Computed values

N3ScTi2 (#164) by PBEsol → phonon-limited resistivity at 300 K along the best direction 19.04 μΩ cm, ratio of the highest to the lowest resistivity by direction 1.44, phonon-limited resistivity at 77 K by Ziman's formula 1.19 μΩ cm, rise of the phonon-limited resistivity with temperature at 300 K 0.469 % per K, Drude lifetime of the electrons at 300 K 8.2 fs, plasma energy in PBEsol 5.30 eV
La2O11Ti4 (#150) by r2SCAN → volume 11.7 Å³ per atom